Relaxed structures from a DFT study of the aqueous cleavage of the Si-O bond of Si(NH2)(OH)2-OSiH3 (a cluster model of silicon oxynitride) by H3PO4 with H3O⁺; 3 further explicit waters, its parts already together

They can include metastable forms and fragments. Learned potentials proposed many of the starting structures.

The reactants' complex (19 H, 1 N, 11 O, 1 P and 2 Si atoms, charge +1, singlet), relaxed in B3LYP-D4 in a continuum of water:
34
pbc="F F F"
N 0.818 -1.687 1.037
Si -0.471 -0.648 1.801
O -1.493 -0.303 0.591
O 0.29 0.616 2.439
O -1.138 -1.567 2.923
Si -2.356 -2.378 3.696
O 2.121 0.045 -0.696
P 2.295 1.527 -0.426
O 3.763 1.824 0.116
O 2.266 2.328 -1.798
O 1.338 2.129 0.57
O -0.139 1.847 -2.945
O -1.32 -1.95 -1.631
O 0.613 -0.625 -2.646
O -1.204 2.107 -0.462
H 0.437 -2.472 0.49
H 1.463 -2.093 1.727
H -1.469 0.614 0.178
H 0.739 1.248 1.798
H -3.629 -2.147 2.976
H -2.019 -3.819 3.7
H -2.445 -1.866 5.081
H 0.243 0.282 -2.9
H 4.478 1.408 -0.396
H 1.418 2.227 -2.312
H -0.536 2.281 -3.716
H -0.714 2.037 -2.161
H 1.395 -1.102 0.377
H -1.567 -1.402 -0.852
H -2.108 -1.984 -2.195
H 1.251 -0.418 -1.865
H -0.174 -1.178 -2.271
H -0.326 2.319 -0.057
H -1.817 2.799 -0.169

The products' complex (19 H, 1 N, 11 O, 1 P and 2 Si atoms, charge +1, singlet), relaxed in B3LYP-D4 in a continuum of water:
34
pbc="F F F"
N 1.222 -2.037 -0.14
Si 1.157 -0.416 0.64
O 1.681 -0.733 2.129
O 2.07 0.599 -0.194
O -0.064 3.662 0.727
Si 0.834 3.66 2.122
O -2.769 -0.428 -0.181
P -1.663 0.636 -0.134
O -1.175 0.834 -1.624
O -2.064 1.895 0.54
O -0.427 -0.026 0.622
O -0.207 -1.718 -2.566
O 0.842 2.523 -1.553
O -0.66 -3.735 1.135
O -2.175 -2.704 -0.924
H 2.175 -2.419 -0.197
H 0.839 -1.998 -1.114
H 0.595 3.136 -0.816
H 1.697 1.325 -0.771
H 1.19 2.273 2.519
H 0.087 4.293 3.237
H 2.063 4.431 1.83
H 0.635 -2.737 0.373
H -0.461 1.536 -1.739
H -0.865 3.07 0.697
H 0.048 -1.915 -3.48
H 1.84 -0.021 2.77
H -0.506 -0.787 -2.554
H -1.491 -2.524 -1.612
H 1.206 3.057 -2.276
H -0.521 -4.694 1.192
H -0.929 -3.461 2.027
H -1.691 -3.142 -0.184
H -2.516 -1.433 -0.498

An intermediate (19 H, 1 N, 11 O, 1 P and 2 Si atoms, charge +1, singlet), relaxed in B3LYP-D4 in a continuum of water:
34
pbc="F F F"
N 2.988 0.3 -0.391
Si 1.072 0.302 -0.055
O 0.835 -0.804 -1.369
O 0.992 1.688 -1.403
O 1.332 1.539 1.09
Si 0.352 2.361 2.116
O -0.689 0.452 0.163
P -2.025 -0.119 -0.353
O -2.674 0.957 -1.314
O -1.655 -1.374 -1.24
O -3.011 -0.447 0.709
O -0.052 -3.049 1.192
O -0.902 1.511 -3.254
O -2.26 -2.464 2.31
O 1.272 -1.009 1.104
H 3.491 0.752 0.378
H 3.239 0.804 -1.247
H 1.481 -1.518 -1.463
H 0.912 2.588 -1.046
H -0.399 1.452 3.019
H -0.614 3.224 1.389
H 1.222 3.233 2.946
H -2.913 -3.179 2.242
H -2.088 1.211 -2.079
H -0.66 -1.343 -1.438
H -1.021 2.313 -3.79
H 0.555 -2.115 1.151
H -0.956 -2.85 1.661
H 3.375 -0.645 -0.48
H -0.81 0.781 -3.89
H 0.315 1.598 -2.136
H -2.613 -1.723 1.745
H 0.423 -3.705 1.731
H 1.483 -0.724 2.006

An intermediate (19 H, 1 N, 11 O, 1 P and 2 Si atoms, charge +1, singlet), relaxed in B3LYP-D4 in a continuum of water:
34
pbc="F F F"
N -1.319 -2.292 2.025
Si -0.16 -0.83 1.466
O -1.424 -0.291 0.525
O 0.853 -1.984 0.84
O -0.059 -0.384 3.054
Si 0.724 0.799 3.899
O 2.169 -0.207 -1.042
P 1.903 0.928 -0.101
O 3.287 1.336 0.546
O 1.384 2.239 -0.788
O 0.904 0.568 1.007
O -1.619 -1.918 -1.682
O -0.792 1.206 -3.747
O 0.43 -0.92 -2.803
O -1.168 1.959 -1.127
H -0.842 -2.926 2.674
H -1.639 -2.863 1.237
H -1.304 0.543 0.017
H 1.532 -1.66 0.221
H 0.397 0.579 5.328
H 2.193 0.708 3.721
H 0.257 2.147 3.499
H 1.117 -0.635 -2.1
H 3.248 2.056 1.201
H 0.377 2.239 -0.924
H -0.364 -1.39 -2.328
H -1.676 -1.395 -0.845
H -2.157 -1.954 2.508
H -1.52 0.968 -4.345
H -0.261 1.858 -4.235
H 0.037 -0.086 -3.215
H -1.534 -2.844 -1.407
H -1.763 2.712 -0.99
H -1.213 1.735 -2.086

An intermediate (19 H, 1 N, 11 O, 1 P and 2 Si atoms, charge +1, singlet), relaxed in B3LYP-D4 in a continuum of water:
34
pbc="F F F"
N 0.041 0.961 -2.492
Si 0.402 -0.481 -1.296
O 1.382 -1.16 -2.425
O -1.156 -0.928 -1.104
O 0.825 -1.92 -0.077
Si -0.308 -2.991 0.612
O 2.563 0.895 1.757
P 1.1 1.142 1.24
O 0.2 0.208 2.104
O 0.739 2.579 1.278
O 1.092 0.593 -0.231
O -1.077 3.075 -0.755
O -2.851 1.055 -0.506
O 3.167 -1.644 1.069
O -2.325 0.49 2.097
H 0.906 1.342 -2.888
H -0.431 1.752 -2.019
H 1.779 -2.017 -2.211
H -1.859 -0.234 -0.998
H -0.921 -3.774 -0.476
H 0.525 -3.859 1.476
H -1.309 -2.277 1.419
H 2.9 -0.028 1.577
H -0.824 0.355 2.084
H 3.321 -2.256 1.809
H -0.544 0.68 -3.286
H -0.445 3.026 0.001
H -1.282 4.013 -0.884
H -3.728 1.208 -0.888
H -2.331 1.891 -0.632
H 3.929 -1.755 0.476
H 1.745 -1.887 0.344
H -2.623 0.71 1.178
H -2.603 1.238 2.647

An intermediate (19 H, 1 N, 11 O, 1 P and 2 Si atoms, charge +1, singlet), relaxed in B3LYP-D4 in a continuum of water:
34
pbc="F F F"
N 2.497 -0.499 -1.069
Si 0.72 -0.478 -0.305
O 0.167 -1.56 -1.555
O 0.342 0.959 -1.39
O 1.357 0.491 0.927
Si 0.726 1.372 2.154
O -0.88 -0.409 0.435
P -2.245 -1.132 0.428
O -3.331 -0.044 0.068
O -2.192 -2.159 -0.771
O -2.599 -1.779 1.718
O -0.151 -2.455 2.817
O -2.238 1.367 -1.95
O 1.427 3.279 -0.991
O 1.156 -2.014 0.667
H 3.137 -1.053 -0.491
H 2.898 0.443 -1.113
H 0.246 -1.236 -2.464
H -0.62 1.116 -1.622
H 1.832 2.174 2.733
H 0.164 0.51 3.225
H -0.334 2.301 1.687
H 0.897 3.856 -0.417
H -3.052 0.526 -0.703
H -1.307 -2.057 -1.26
H -2.483 1.033 -2.83
H 1.069 -2.84 0.16
H -1.08 -2.239 2.552
H 2.542 -0.889 -2.015
H -2.458 2.313 -1.966
H 0.765 1.859 -1.187
H 2.294 3.227 -0.556
H 0.069 -1.819 3.516
H 0.666 -2.165 1.567

An intermediate (19 H, 1 N, 11 O, 1 P and 2 Si atoms, charge +1, singlet), relaxed in B3LYP-D4 in a continuum of water:
34
pbc="F F F"
N -0.002 -2.585 1.035
Si 0.553 -0.741 0.775
O -1.093 -0.298 0.984
O 1.022 -1.204 -0.748
O 1.478 -0.896 2.119
Si 2.507 0.075 2.981
O 0.03 3.101 -0.345
P 1.119 2.092 -0.446
O 1.242 1.446 -1.873
O 2.561 2.674 -0.142
O 1.014 0.952 0.588
O -2.879 -1.573 -0.216
O -1.242 -1.655 -2.384
O -1.92 2.039 1.159
O -0.94 0.979 -3.1
H 0.814 -3.204 1.008
H -0.653 -2.937 0.324
H -1.112 0.015 -2.957
H 1.386 -0.5 -1.315
H 3.013 -0.749 4.103
H 3.643 0.513 2.138
H 1.79 1.255 3.518
H -1.259 2.57 0.638
H 0.357 1.296 -2.389
H 2.785 3.487 -0.628
H -1.878 -0.845 0.534
H -3.666 -1.022 -0.353
H -0.447 -2.732 1.947
H -1.23 -2.368 -3.04
H -0.386 -1.709 -1.905
H -1.413 0.714 1.084
H -2.447 -1.662 -1.104
H -0.875 1.096 -4.06
H -1.874 2.373 2.069

An intermediate (19 H, 1 N, 11 O, 1 P and 2 Si atoms, charge +1, singlet), relaxed in B3LYP-D4 in a continuum of water:
34
pbc="F F F"
N -1.711 -1.667 -1.645
Si -0.034 -1.637 -0.725
O 0.32 -3.104 -1.377
O -0.82 -1.45 0.699
O 0.427 -0.253 -1.526
Si 1.698 0.165 -2.527
O -1.288 2.14 1.613
P -0.533 2.684 0.37
O -1.059 1.915 -0.905
O -1.13 4.142 0.208
O 0.946 2.66 0.503
O 2.234 0.519 1.455
O -2.901 0.225 1.226
O 0.39 -0.859 2.993
O 1.694 -1.611 0.13
H -2.299 -2.457 -1.353
H -2.262 -0.818 -1.481
H 1.194 -3.492 -1.227
H -2.251 -0.494 1.032
H 2.846 0.625 -1.717
H 1.207 1.26 -3.389
H 2.081 -1.015 -3.334
H -0.204 -0.284 3.5
H -0.538 1.104 -1.146
H -0.677 4.702 -0.447
H -3.371 -0.051 2.029
H 1.796 1.335 1.088
H 3.168 0.737 1.59
H -1.593 -1.749 -2.66
H -1.986 1.385 1.47
H -0.325 -1.28 1.552
H 1.1 -0.267 2.659
H 1.956 -0.754 0.63
H 1.923 -2.356 0.712

The reactants' complex (19 H, 1 N, 11 O, 1 P and 2 Si atoms, charge +1, singlet), relaxed in B3LYP-D4 in a continuum of water:
34
pbc="F F F"
N -1.773 -2.213 -1.93
Si -0.451 -1.556 -0.858
O 0.669 -2.698 -0.886
O -1.218 -1.258 0.516
O 0.043 -0.182 -1.593
Si 1.277 0.252 -2.658
O -1.173 2.092 1.824
P -0.398 2.68 0.605
O -1.1 2.153 -0.708
O -0.792 4.212 0.647
O 1.063 2.431 0.641
O 2.384 0.206 1.482
O -3.162 0.631 1.218
O 0.004 -0.493 2.635
O 2.954 -2.147 0.203
H -2.153 -3.106 -1.581
H -2.574 -1.569 -2.007
H 1.577 -2.543 -0.455
H -2.659 -0.153 0.902
H 2.574 0.115 -1.964
H 1.015 1.655 -3.032
H 1.213 -0.641 -3.835
H -0.374 0.403 2.706
H -0.763 1.281 -1.029
H -0.302 4.783 0.03
H -3.671 0.322 1.984
H 1.957 1.017 1.106
H 3.101 0.528 2.049
H -1.45 -2.392 -2.892
H -2.03 1.551 1.608
H -0.715 -0.996 1.373
H 0.932 -0.326 2.334
H 2.802 -1.277 0.651
H 3.193 -2.763 0.913
